First-principles data

[RPBE] InP (P63mc), wurtzite structure, in shear on (0001) along [2-1-10], other stresses relaxed: true shear stress (at 35% shear strain) = 4.83 GPa
[GGA-PBEsol] RuSi (Pm-3m), in shear on (123) along [11-1], other stresses relaxed: true shear stress (at 1.4% shear strain) = 1.81 GPa, true shear stress (at 3.5% shear strain) = 4.66 GPa, true shear stress (at 7% shear strain) = 9.32 GPa, true shear stress (at 10.5% shear strain) = 13.4 GPa